* monoclinic HfO2 (P2_1/c), scandium–hydrogen complex (Sc_{Hf}–H_{i}), charge -1, spin 1/2, about C1 symmetry, nucleus: Hf with 7 O at 2.04 to 2.24 Å, 3.38 Å from the atom with the most spin: r2SCAN on HSE06 geometries (remark: this charge is never the stable one) ∫(ρ↑ − ρ↓) dV over the atom's Voronoi cell 0.025 electrons